First-principles data

BEEF-vdW predicts that 3R-copper aluminum oxide has a lowest optical phonon at the zone centre (negative if imaginary) of 149.9 cm⁻¹.
PBEsol gives WC-type tantalum carbide (shear strain of +2.25% between the [11-20] and [1-100] directions) a lowest optical phonon at the zone centre (negative if imaginary) of 502.8 cm⁻¹.
r2SCAN gives KCuTe in Cmcm a lowest optical phonon at the zone centre (negative if imaginary) of 20.62 cm⁻¹, a mean electronic relative permittivity of 3.818 and a long-wavelength refractive index (mean over directions) of 1.954.
HSE06 gives NiIn2 in I4/mcm a lowest optical phonon at the zone centre (negative if imaginary) of 81.61 cm⁻¹.